Compound  Symmetry  System  Theory  Work function [eV]
SnBa  Cmcm, No. 63  (010)-oriented surface  r2SCAN meta-GGA  1.74
Ag10HgSb  C2  (001) surface  DFT (PBEsol)  4.33